[ωB97X-D3(BJ)] the gas-phase abstraction MoF5 + SiCl3 → MoF4 + SiCl3F: Hirshfeld atomic charge of molybdenum in product 1 = 1.01 e, distance between the newly bonded Si and F atoms in the second product = 1.58 Å, BO_Mayer(Si–F) of the new bond in product 2 = 1.18, net charge on Si in the second product from Hirshfeld population analysis = 0.42 e